{"formula": "Ni2AgIn2", "case": "(11-20) film, about 9 Å thick, with Co for the outermost Ag", "xc": "DFT-r2SCAN", "work function [eV]": 4.41}
{"formula": "PtSbAs", "sg": "P213", "case": "(001) surface, 12.4 Å film", "xc": "revTPSS", "CBM depth below vacuum [eV]": 4.74}